Computed values

At the rev-vdW-DF2 level, CH₃OH* decomposition to CH₃O* + H* over Ir(111) in the presence of coadsorbed ethylcyclopentadienyl (EtCp) at 1.9 nm⁻² (1.61 nm² surface supercell) shows a stretched O-H bond length in the TS geometry (bond breaking) of 1.40 Å, a ν‡ (magnitude of the imaginary frequency, fixed slab) of 1027 cm-1, a net charge on the adsorbate at the saddle point (Bader partitioning) of -0.24 e and a ZPE correction to the forward barrier of -0.16 eV.